First-principles data

## rhombohedral Ga3Al2P5 (R3m)
PBEsol results
harmonic mean of the directional hole effective masses: 0.260 mₑ